Calculated properties

Calculations on GeAsSe [Pnna] with strained cells' stresses (r2SCAN+rVV10) yield a longitudinal modulus used as AMSET input of 51 GPa. With strained cells' stresses (r2SCAN+rVV10), we obtain for IrTe$_6$Br$_3$ [R-3c] a longitudinal modulus used as AMSET input of 37 GPa.